DFT results

crystal  space group  method  result
fergusonite YTaO₄  C2/c, No. 15  the study of doping limits (r²SCAN, against HSE06's band edges)  n-type dopability limit below the conduction-band minimum (CBM) 0.44 eV; p-type doping limit relative to the valence band maximum 1.16 eV
Mg₂CdTe₃  Cc, No. 9  the study of doping limits (r²SCAN+rVV10, against HSE06's band edges)  n-type dopability limit below the conduction-band minimum (CBM) 0.20 eV; p-type doping limit relative to the valence band maximum 0.20 eV; lower of the two doping limits, each measured into the gap from its band edge 0.20 eV
ordered MgSiSb₁.₅P₀.₅  C2, No. 5  the study of doping limits (r²SCAN, against HSE06's band edges)  n-type dopability limit below the conduction-band minimum (CBM) 0.19 eV; p-type doping limit relative to the valence band maximum 0.04 eV; larger of the doping-limit offsets EC − E_lim(n) and E_lim(p) − EV 0.19 eV
ordered Mg₀.₂Cd₀.₈Te  I4̄m2, No. 119  the study of doping limits (r²SCAN+rVV10, against HSE06's band edges)  n-type dopability limit below the conduction-band minimum (CBM) -0.13 eV; p-type doping limit relative to the valence band maximum -0.02 eV